{"compound": "orthorhombic ZrNAt", "space_group": "Pmmn", "method": "vdW-DF2", "remark": "doubtful", "hole mass (harmonic mean over directions) [m_e]": 0.783}
{"compound": "orthorhombic Sr2Ca2SiGe", "space_group": "Imma", "method": "HSE06", "volume [Å³ per atom]": 31.7}
{"compound": "Sr3GeO", "space_group": "Pnma", "system": "+1.2% uniaxial strain along [010]", "method": "PBEsol", "energy relative to the unstrained cell [meV/atom]": 0.925, "uniaxial stress, positive in tension [GPa]": 0.991}
{"compound": "rhombohedral Mg2ZrPbO6", "space_group": "R3", "system": "+3% equibiaxial strain in (0001), other strain components zero", "method": "HSE06+BSE", "binding energy of the lowest direct exciton [eV]": 0.601, "energy of the lowest bright exciton [eV]": 3.117, "refractive index at 589 nm with excitons": 2.280}
{"compound": "monoclinic CdPb4Se2Te3", "space_group": "C2/m", "system": "under 1.5 GPa pressure", "method": "PET-OMat-S (machine-learned potential)", "volume [Å³ per atom]": 30.9}
{"compound": "monoclinic Co6PtPd", "space_group": "Cm", "method": "PBEsol", "net magnetic moment [μB per atom]": 1.38}
{"compound": "rhombohedral RbBrCl2", "space_group": "R-3m", "system": "+2% (0001) biaxial strain", "method": "HSE06", "theoretical smallest direct gap [eV]": 4.062, "energy relative to the unstrained cell [meV/atom]": 1.276, "mean in-plane stress, positive in tension [GPa]": 0.378}
{"compound": "monoclinic C4H4I2ZnN2", "space_group": "C2/c", "system": "lattice fixed to that of C4H4I2HgN2", "method": "rVV10", "mean electron effective mass [electron masses]": 2.42}
{"compound": "orthorhombic Hf2MoTiO8", "space_group": "C222", "method": "LDA", "net magnetic moment [μB per atom]": 0.14}
{"compound": "orthorhombic SNF3", "space_group": "Pnma", "system": "under 6 GPa pressure", "method": "PBEsol+D3", "theoretical smallest direct gap [eV]": 4.701}
{"compound": "rhombohedral In2Al5As6P", "space_group": "R3m", "method": "HSE06", "theoretical smallest direct gap [eV]": 1.800}
{"compound": "Zr3S2Se2Te2", "space_group": "P-3m1", "system": "P-3m1 order with 17% unlike pairs", "method": "PET-OMAD-S (machine-learned potential)", "remark": "doubtful: it includes the strain energy of another functional's geometry", "energy relative to the P3m1 order with 33% unlike pairs [meV/atom]": 0.314}
{"compound": "BaSi7P10", "space_group": "P1", "method": "r2SCAN", "mean electron effective mass [electron masses]": 0.35}
{"compound": "monoclinic C8H20AuF6N4P", "space_group": "C2/m", "system": "under 2 GPa pressure", "method": "TPSSh", "theoretical band gap [eV]": 4.38}
{"compound": "trigonal TiSnTaS6", "space_group": "P3m1", "system": "uniaxial [11-20] strain of -0.5%", "method": "r2SCAN+D3(BJ)", "density of states within about 0.2 eV of the Fermi level [states/eV per atom]": 0.296, "energy relative to the unstrained cell [meV/atom]": 0.233, "uniaxial stress, positive in tension [GPa]": -0.735}
{"compound": "monoclinic TiCo5", "space_group": "Cm", "system": "+1.5% (010) biaxial strain", "method": "MACE-MPA-0 (machine-learned potential)", "energy relative to the unstrained cell [meV/atom]": 4.181, "mean in-plane stress, positive in tension [GPa]": 3.845}
{"compound": "triclinic C4H6N4O3Se2", "space_group": "P-1", "method": "r2SCAN+D3(BJ)", "longest distance from O to its first shell of neighbours [Å]": 1.614}
{"compound": "hexagonal Al2CoSn", "space_group": "P6_3/mmc", "method": "PBEsol", "density of states within about 0.2 eV of the Fermi level [states/eV per atom]": 0.537}
{"compound": "tetragonal BaVMnP2", "space_group": "I-4m2", "system": "-1.5% (001) biaxial strain", "method": "PBEsol", "remark": "doubtful", "strain normal to the (001) plane [%]": 1.475}
{"compound": "orthorhombic V2Ga3Si", "space_group": "Fdd2", "method": "r2SCAN", "lattice constant a [Å]": 5.129, "lattice constant b [Å]": 17.02, "lattice constant c [Å]": 8.914, "density [g/cm³]": 5.790, "mean distance to the nearest neighbour [Å]": 2.537}
{"compound": "ZrCu4Al8", "space_group": "I4/mmm", "method": "PET-OMat-S (machine-learned potential)", "lowest optical phonon at the zone centre (negative if imaginary) [cm⁻¹]": 66.04}
{"compound": "tetragonal SrCu2Se4", "space_group": "I4_1/a", "method": "MACE-MPA-0 (machine-learned potential)", "remark": "without LO-TO splitting", "highest zone-center phonon frequency [cm⁻¹]": 252}
{"compound": "SnSi4C", "space_group": "P3m1", "system": "-3% biaxial strain in the (0001) plane", "method": "HSE06", "theoretical band gap [eV]": 0.00}
{"compound": "tetragonal NiCu4", "space_group": "I4/mmm", "method": "PET-OMat-S (machine-learned potential)", "remark": "without LO-TO splitting", "highest zone-center phonon frequency [cm⁻¹]": 265}
{"compound": "monoclinic Nb2V2Pt", "space_group": "Pm", "system": "Pm-ordered, unlike-pair fraction 52%", "method": "AM05", "remark": "doubtful: it includes the strain energy of another functional's geometry", "energy relative to the P2/m order [meV/atom]": -16.37}
{"compound": "trigonal SrCuTeO6", "space_group": "P312", "method": "PBEsol+SOC", "density of states within about 0.4 eV of the Fermi level [states/eV per atom]": 0.404, "largest spin moment on one atom [μB]": 0.382, "largest orbital moment on one atom, in size [μB]": 0.025}
{"compound": "rhombohedral GaIn3AlN5", "space_group": "R3m", "method": "r2SCAN", "density [g/cm³]": 6.206, "mean distance to the nearest neighbour [Å]": 2.019, "lattice constant a [Å]": 3.369, "lattice constant c [Å]": 41.73, "mean distance from the Ga site to its 4 nearest neighbours [Å]": 2.009}
{"compound": "monoclinic K2Ga2As3", "space_group": "P2_1/c", "system": "uniaxial [100] strain of +1.5%", "method": "r2SCAN", "hole mass (harmonic mean over directions) [m_e]": 0.401, "energy relative to the unstrained cell [meV/atom]": 1.276, "uniaxial stress, positive in tension [GPa]": 1.032}
{"compound": "monoclinic Pb4Te2SSe", "space_group": "Cm", "method": "WC", "remark": "doubtful: it includes the strain energy of another functional's geometry", "formation energy [eV per atom]": -0.31}
{"compound": "hexagonal W2MoSe6", "space_group": "P-6m2", "system": "+1.5% equibiaxial strain in (0001), other strain components zero", "method": "rev-vdW-DF2", "hole mass (harmonic mean over directions) [m_e]": 0.924, "energy relative to the unstrained cell [meV/atom]": 6.051, "mean in-plane stress, positive in tension [GPa]": 3.072}
{"compound": "trigonal NbMo2CrN4", "space_group": "P3m1", "system": "P3m1-ordered, unlike-pair fraction 9%", "method": "PBEsol+DMFT", "largest lasting moment of a d shell in the paramagnet [μB]": 1.725, "largest instantaneous moment of a d shell [μB]": 2.403}
{"compound": "rhombohedral HgP2", "space_group": "R3m", "method": "rev-vdW-DF2", "elastic constant C33 [GPa]": 31.82, "elastic constant C44 [GPa]": 3.69, "Poisson's ratio (Hill average)": 0.275, "hole mass (harmonic mean over directions) [m_e]": 0.365}